{"formula": "Hf3GeO8", "sg": "P2/m", "case": "Y substituting for Hf (site 1 of 2), 1 in 6", "xc": "PBEsol+SOC", "total magnetization of the cell [μB]": 0.970, "maximum local spin moment [μB]": 0.552, "largest magnitude of the atomic orbital moment μL [μB]": 0.006}
{"formula": "AlCuCl₄", "sg": "I4̄", "case": "Zn_Al defect, site fraction 1/5", "xc": "DFT-r2SCAN", "total magnetization of the cell [μB]": 1, "maximum local spin moment [μB]": 0.189}
{"formula": "Mg2GeO4", "sg": "Fd-3m", "case": "H substituting for O, 1 in 32", "xc": "TASK", "total magnetization of the cell [μB]": 0.999, "maximum local spin moment [μB]": 0.389}
{"formula": "Ga₂In₄As₃Sb₃", "sg": "P3m1", "case": "neutral v_Sb defect (site 2 of 3), supercell of 36 atoms", "xc": "mBEEF", "remark": "doubtful", "total magnetization of the cell [μB]": 0.333, "maximum local spin moment [μB]": 0.031}
{"formula": "RbReO4", "sg": "I41/a", "case": "Mo substituting for Re, 1 in 8", "xc": "HLE16", "total magnetization of the cell [μB]": 1.052, "maximum local spin moment [μB]": 0.356}
{"formula": "PdRb₂F₂Cl₂", "sg": "Pmm2", "case": "neutral v_F defect, supercell of 28 atoms", "xc": "r2SCAN+D3(BJ)", "total magnetization of the cell [μB]": 1, "maximum local spin moment [μB]": 0.560}
{"formula": "TiFe₃Bi₃PbO₁₂", "sg": "P1", "case": "neutral v_O defect (site 10 of 12), supercell of 40 atoms", "xc": "vdW-DF-cx", "remark": "not the ground state", "total magnetization of the cell [μB]": 28, "maximum local spin moment [μB]": 3.885}
{"formula": "Li4NpO5", "sg": "I4/m", "case": "neutral H interstitial, 30-atom cell", "xc": "DFT-PBEsol", "total magnetization of the cell [μB]": 4, "maximum local spin moment [μB]": 1.393}
{"formula": "15R-SiC", "case": "Cr_Si defect (site 5 of 5), site fraction 1/35", "xc": "PBEsol+SOC", "total magnetization of the cell [μB]": 2.018, "maximum local spin moment [μB]": 1.912, "largest magnitude of the atomic orbital moment μL [μB]": 0.024}
{"formula": "Ba2SrCaO4", "sg": "P2/m", "case": "neutral Ba vacancy (site 1 of 2), 32-atom cell", "xc": "SCAN+rVV10", "total magnetization of the cell [μB]": 2, "maximum local spin moment [μB]": 0.392}
{"formula": "β-MnO₂", "case": "neutral Oᵢ defect, supercell of 24 atoms", "xc": "DFT-HSE06", "total magnetization of the cell [μB]": 0.000, "maximum local spin moment [μB]": 2.547}
{"formula": "PdIrBaO₆", "sg": "P312", "case": "neutral Baᵢ defect, supercell of 27 atoms", "xc": "r2SCAN+rVV10", "total magnetization of the cell [μB]": 7, "maximum local spin moment [μB]": 0.993}
{"formula": "LaSAt", "sg": "R3̄m", "case": "neutral v_At defect, supercell of 24 atoms", "xc": "TASK", "total magnetization of the cell [μB]": 0.999, "maximum local spin moment [μB]": 0.097}
{"formula": "ZnP₂", "sg": "Pna2₁", "case": "Sn_P defect (site 1 of 2), site fraction 1/16", "xc": "GAM", "remark": "doubtful", "total magnetization of the cell [μB]": 0.107, "maximum local spin moment [μB]": 0.026}
{"formula": "VMoO5", "sg": "P4/n", "case": "F substituting for O (1-fold site), 10% F", "xc": "AK13", "total magnetization of the cell [μB]": 3, "maximum local spin moment [μB]": 1.922}
{"formula": "VTiHf₂O₈", "sg": "Pmmm", "case": "neutral Ti_Hf defect (site 2 of 2), supercell of 36 atoms", "xc": "DFT-r2SCAN", "total magnetization of the cell [μB]": 3, "maximum local spin moment [μB]": 0.918}